[DFT (PBE)] B1 ZrN, substitutional niobium on the zirconium site, 25% Nb: average DOS within approximately ±0.4 eV of the Fermi level = 0.411 states/eV per atom
[r2SCAN meta-GGA] HfMoN2 (space group P-6m2): average DOS within approximately ±0.4 eV of the Fermi level = 0.404 states/eV per atom
[DFT (PBE)] FeCoPtNi (space group P4/mmm), neutral antisite nickel on the platinum sublattice, 32-atom cell: average DOS within approximately ±0.4 eV of the Fermi level = 0.838 states/eV per atom, DOS spin polarization near EF = -44.65 %, total spin moment per cell = 44 Bohr magnetons, highest spin moment of any atom = 2.889 Bohr magnetons
[DFT (PBE)] Ru5Pt3 (space group Pmm2): average DOS within approximately ±0.4 eV of the Fermi level = 1.196 states/eV per atom